Simulation summary

[DFT (r2SCAN)] Pt₁₀YBa (space group Pmmm): Ba 5p orbital occupancy per atom = 6.0, centre of gravity of the occupied Ba 5p states with respect to the Fermi energy = -12.60 eV, Y 4d orbital occupancy per atom = 1.8, centre of gravity of the occupied Y 4d states with respect to the Fermi energy = -3.27 eV, Pt 5d orbital occupancy per atom = 9.0, centre of gravity of the occupied Pt 5d states with respect to the Fermi energy = -3.24 eV
[DFT (r2SCAN)] InAuF₆ (space group P4₁2₁2): Au 5d orbital occupancy per atom = 8.6, barycentre of the filled part of the Au 5d band referenced to the valence band edge Ev = -2.52 eV, In 5s orbital occupancy per atom = 0.4, barycentre of the filled part of the In 5s band referenced to the valence band edge Ev = -5.09 eV, In 5p orbital occupancy per atom = 0.5, barycentre of the filled part of the In 5p band referenced to the valence band edge Ev = -3.44 eV
[r²SCAN+rVV10] UCsOSe₂ (space group P2₁/m): Cs 5p orbital occupancy per atom = 6.0, barycentre of the filled part of the Cs 5p band referenced to the valence band edge Ev = -7.70 eV, U 6d orbital occupancy per atom = 2.1, barycentre of the filled part of the U 6d band referenced to the valence band edge Ev = -3.04 eV, U 5f orbital occupancy per atom = 2.7, barycentre of the filled part of the U 5f band referenced to the valence band edge Ev = -1.25 eV
[r²SCAN+rVV10] Sr2CaIn2Bi4 (space group C2/m): In 5s orbital occupancy per atom = 1.3, centre of gravity of the occupied In 5s states with respect to the Fermi energy = -5.78 eV, In 5p orbital occupancy per atom = 2.0, Bi 6s orbital occupancy per atom = 1.8, centre of gravity of the occupied Bi 6s states with respect to the Fermi energy = -11.28 eV, Bi 6p orbital occupancy per atom = 4.0
[r²SCAN+rVV10] Rb3CeSm3S8 (space group R-3m): Rb 4p orbital occupancy per atom = 6.0, barycentre of the filled part of the Rb 4p band referenced to the valence band edge Ev = -9.80 eV, Ce 5d orbital occupancy per atom = 2.1, Ce 4f orbital occupancy per atom = 1.0, barycentre of the filled part of the Ce 4f band referenced to the valence band edge Ev = -0.48 eV, Sm 5d orbital occupancy per atom = 1.8
[r²SCAN+rVV10] C₇H₁₂O₁₀SZn (space group Cc): Zn 3d orbital occupancy per atom = 10, barycentre of the filled part of the Zn 3d band referenced to the valence band edge Ev = -4.29 eV, H 1s orbital occupancy per atom = 0.4, barycentre of the filled part of the H 1s band referenced to the valence band edge Ev = -7.03 eV, C 2p orbital occupancy per atom = 2.7, barycentre of the filled part of the C 2p band referenced to the valence band edge Ev = -4.93 eV
[DFT (r2SCAN)] NaAgB₂F₈ (space group R3̄): Ag 4d orbital occupancy per atom = 10, barycentre of the filled part of the Ag 4d band referenced to the valence band edge Ev = -0.24 eV, B 2p orbital occupancy per atom = 0.8, barycentre of the filled part of the B 2p band referenced to the valence band edge Ev = -6.17 eV, F 2p orbital occupancy per atom = 5.6, barycentre of the filled part of the F 2p band referenced to the valence band edge Ev = -3.97 eV
[DFT (r2SCAN)] La2YInO6 (space group P21/c): In 5s orbital occupancy per atom = 0.5, barycentre of the filled part of the In 5s band referenced to the valence band edge Ev = -4.47 eV, In 5p orbital occupancy per atom = 0.7, barycentre of the filled part of the In 5p band referenced to the valence band edge Ev = -2.64 eV, O 2p orbital occupancy per atom = 4.9, barycentre of the filled part of the O 2p band referenced to the valence band edge Ev = -1.40 eV